the gas-phase dissociative electron attachment e⁻ + PdS → Pd + S⁻ was studied in B2GP-PLYP-D3(BJ)//ωB97X-D3(BJ) (remark: not checked against measurements), where its thermochemical threshold energy at 0 K equals 0.72 eV.

Within LAK on r²SCAN geometries, an O atom (bonded to 3 In and 1 Zn; 2.46 Å from the defect) at interstitial H (charge +1; as a hydroxyl; nearest metals Ga at 2.4 Å, In at 2.6 Å, In at 2.6 Å, In at 2.9 Å and Ga at 3.2 Å) in amorphous oxide with a metal composition of In:Ga:Zn = 4:1:1 (remark: such values missed their lab check; a learned potential made the glass) is found to have a quadrupole coupling C_Q of ¹⁷O of 1.78 MHz.

polar Pca21 HfO₂ containing 6.25 La atoms per 100 cation sites and 1.56 compensating vacancies per 100 O sites (dopants successively filling adjacent cation sheets normal to [001]) (zero stress, Hf₃₀La₂O₆₃ supercell, homogeneous switching via Pbcm with O atoms crossing the cation planes) was studied in r²SCAN+rVV10 (remark: this method missed its lab check; real films switch at far lower fields), where its intrinsic coercive field from the path's steepest slope (forward) equals 16.3 MV/cm and its intrinsic coercive field from the path's steepest slope (backward) equals 16.3 MV/cm.

Within ωB97X-D3(BJ), the gas-phase reaction MoH2Cp2 + cyclo[OSiH2OSiH2OSiH2OSiH2] → MoH(OSiH2OSiH2OSiH2OSiH3)Cp2 (second reactant: a molecular model of a siloxane ring of four Si; surface modeled: silica) is found to have a Hirshfeld charge on the Mo in the product of 0.51 e and a Hirshfeld charge on the Si at the reaction site in the product of 0.39 e.

Within rev-vdW-DF2, the reaction CCHCCHCHCC* → CCHCHCCHC* + C* on Ru(0001) (remark: not checked against measurements) is found to have a reaction energy (each species adsorbed separately) of -0.71 eV.

a 5-layer stack of BN in Ab Bc Ab Ca Ab stacking (atomic planes listed from the bottom, A/B/C for anions and a/b/c for cations) was studied in rev-vdW-DF2 (remark: not checked against measurements), where its valence band maximum relative to the vacuum above equals -5.952 eV and its conduction band minimum relative to the vacuum above equals -1.770 eV.

HfO₂ in the monoclinic P21/c phase (pinned to the (111) surface mesh of the polar phase at 0% biaxial strain, own lowest-energy film orientation) was studied in r²SCAN+rVV10 (remark: the monoclinic phase is strongly distorted), where its density equals 10.006 g/cm³ and its effective polar phonon frequency equals 279 cm-1.

An O atom (bonded to 1 Ga and 3 Zn; 3.64 Å from the defect) at an O vacancy (charge 0; the missing O was bonded to 1 Ga and 2 Zn; nearest metals Zn at 1.7 Å, Ga at 1.9 Å, Zn at 2.5 Å, Zn at 3.3 Å and Ga at 3.8 Å) in low-density non-crystalline InGaZnO₄ (mass density 5.53 g/cm³) was studied in r2SCAN (remark: not checked against measurements; a learned potential made the glass; it may ionize in a larger cell; with the core hole its sign may differ), where its initial-state O 1s binding-energy shift (relative to its element's mean in the defect-free film) equals 0.42 eV and its initial-state O 1s binding-energy shift (relative to the same atom without the defect) equals -0.08 eV.

Within scalar-relativistic ωB97M-V, an isolated pair of neutral Zn and Tc atoms (lowest electronic state found, head-on collision, by centre-of-mass energy) (remark: not checked against measurements) is found to have a distance of closest approach (at 1000 eV) of 0.610 Å and a distance of closest approach (at 3000 eV) of 0.4355 Å.

The (Hᵢ + Cᵢ) complex in Si (charge 0, spin 1/2, about C1 symmetry, nucleus: H with 1 C at 1.10 Å, part of the defect, 2.33 Å from the atom with the most spin) was studied in PBEsol on HSE06 geometries, where its isotropic ¹H hyperfine coupling a equals -0.72 MHz, its axial ¹H hyperfine coupling b (A∥ = a + 2b) equals 0.96 MHz and its net spin on the atom (in its Voronoi cell) equals 0.003 electrons.

Within r²SCAN on r²SCAN+rVV10 geometries, a Cl atom (in Cl4W; bonded to W, and to 3 Mo of the surface) of the adsorbed product of the step WCl5 → WCl4* + Cl* on clean Mo(110) (surface coverage 0.89 nm⁻²) (remark: the product may have lower forms) is found to have a Bader charge of Cl (ground state) of -0.64 e, a Bader charge of Cl (with the core hole, counting its charge) of -0.11 e and an adsorbate's gain of Bader electrons with the core hole (which overstates the charge transfer) of 0.63.

Within scalar-relativistic r²SCAN, a two-atom system of uncharged Cl and Ru in free space (lowest-energy state found, μ > 0 for Ru(δ+) polarity) is found to have a dipole moment (0.6 Å apart) of 1.53 D, a dipole moment (0.7 Å apart) of 2.48 D, a dipole moment (0.8 Å apart) of 3.40 D, a dipole moment (0.9 Å apart) of 3.27 D, a dipole moment (1 Å apart) of -0.52 D and a dipole moment (1.1 Å apart) of 0.52 D.

The reaction N-H* + RuCp2 → N-Ru(C5H5)* + CpH (first ligand exchange) on beta-Si₃N₄ (0001) surface, 6.0 NH₂/nm² + 6.0 NH/nm² (surface supercell of 1.50 nm²) was studied in r²SCAN+rVV10, where its length of the new Ru-N bond in the product equals 1.90 Å.

Within harmonic transition-state theory on r²SCAN+rVV10//rev-vdW-DF2, the surface reaction CH₂C(ads) + O(ads) → CHC(ads) + OH(ads) on Rh(211) (remark: the same calculation in rev-vdW-DF2 missed its lab check on barriers; the slab's lower magnetic state isn't used) is found to have a log10 of the forward rate constant in s⁻¹ (200 °C, per site at unit coverages) of 0.5, a log10 of the forward rate constant in s⁻¹ (300 °C, per site at unit coverages) of 2.7, a log10 of the forward rate constant in s⁻¹ (400 °C, per site at unit coverages) of 4.2 and a log10 of the backward rate constant in s⁻¹ (300 °C, per site at unit coverages) of -3.5.

Within PBEsol, the band of the symmetric P-H stretch of PH2 bonded to P (one mode per cell) at the reacting site after the step PH3(g) + H* → PH2* + H2(g) (at a surface P atom; with one H on each dimer) on H-covered In0.5Ga0.5P(001)-2×2 (1.3 nm² cell) (remark: not checked against measurements; the product may have lower forms) is found to have an infrared intensity (per cell, field normal to the surface) of 5.3 km/mol.

Within r2SCAN, an In atom (bonded to 6 O; 3.71 Å from the defect) at an O vacancy holding two H (charge +2; as one H on metal and a hydroxyl; the missing O was bonded to 2 In and 1 Ga; nearest metals Ga at 1.9 Å, In at 2.3 Å, In at 2.3 Å, Ga at 3.6 Å and In at 3.7 Å) in amorphous In-Ga-O with In:Ga = 1:1 (remark: such values missed their lab check, which had only other elements; a learned potential made the glass) is found to have a quadrupole coupling C_Q of ¹¹⁵In of -142 MHz and a field-gradient asymmetry η of 0.79.

Within ωB97M(2)//PBE0-D3(BJ), the gas-phase reaction SiCl3CH2CHCH2 → CH2CHCH2 + SiCl3 (remark: not checked against measurements) is found to have a reaction enthalpy at 298 K of 331.9 kJ/mol.

the elementary step SiH₂I₂* + * → SiH₂I* + I* on Cu(111) was studied in harmonic transition-state theory on RPBE//rev-vdW-DF2 (remark: an adsorbate has partly split; it probably has a faster way to split), where its log10 of the forward rate constant in s⁻¹ (200 °C) equals 12.2, its log10 of the forward rate constant in s⁻¹ (300 °C) equals 12.2 and its log10 of the forward rate constant in s⁻¹ (400 °C) equals 12.2.

Nb [Im3̄m] ([110] tensile deformation with full transverse and shear relaxation) was studied in RPBE (remark: past the first instability in r2SCAN), where its true tensile stress (at 30% tensile strain) equals 25.5 GPa, its true tensile stress (at 32.5% tensile strain) equals 25.9 GPa, its true tensile stress (at 35% tensile strain) equals 26.1 GPa, its true tensile stress (at 37.5% tensile strain) equals 26.2 GPa, its true tensile stress (at 40% tensile strain) equals 26.1 GPa and its true tensile stress (at 42.5% tensile strain) equals 25.9 GPa.

Within r²SCAN+rVV10, a free-standing (001) film of 3 cation layers cut from polar orthorhombic (Pca21) ZrO2 (polar axis c, with 2 H2O taken up on each face and 1 × (H⁺ taken off on the positive face and H⁺ added on the negative face) per 27 Å² cell) (remark: not checked against measurements; sensitive to the arrangement of H) is found to have a vacuum level at the polarization's positive face minus that at its negative face of 0.32 eV.

Within r²SCAN+rVV10 with HSE06 band edges + a hydrogenic model with r²SCAN's band mass, the point defect Sc(Hf) in 1T-HfS₂ (remark: less sure for a partly filled d or f shell; this method missed its lab check) is found to have a transition level above valence band (0/-1) of 0.03 eV and a transition level below conduction band (0/-1) of 1.82 eV.

A surface Al atom (bonded to 3 O, and to N of the adsorbate; 0.3 Å above the adsorbate-free surface's top heavy atom) beside intact adsorbed pyridine on bare (0001) surface of α-Al₂O₃ (surface coverage 0.73 nm⁻²) was studied in HSE06 ΔSCF on r²SCAN+rVV10 geometries (remark: its calibration, in a metal, may not carry over), where its core-level Al 2p3/2 binding energy (from the vacuum level of the adsorbate-free surface, calibrated to one measured line) equals 78.10 eV.

Within rev-vdW-DF2, the reaction Ir(PF3)4* → Ir(PF3)3* + PF3* on Si-terminated IrSi(011) (axes b < a < c) (remark: this method puts whole depositions too far uphill) is found to have a reaction energy (each species adsorbed separately) of -1.78 eV.

An O atom (neighbours Ga at 1.91 Å (which has 4 O), Ga at 1.97 Å (5 O), In at 2.23 Å (5 O), In at 2.26 Å (5 O); 2.9 Å from the defect) at an O vacancy (charge +2; the missing O was bonded to 2 In and 1 Ga; nearest metals Ga at 1.8 Å, In at 2.5 Å, In at 2.6 Å, In at 2.9 Å and In at 3.4 Å) in amorphous In-Ga-O with In:Ga = 2:1 was studied in HSE06 ΔSCF on r²SCAN geometries (remark: not checked against measurements; a learned potential made the glass; includes a lasting rearrangement of the glass; without the cell's charged background, about 0.2 eV higher per unit of positive charge), where its core-level O 1s binding-energy shift (relative to its element's mean in the defect-free film) equals 0.42 eV.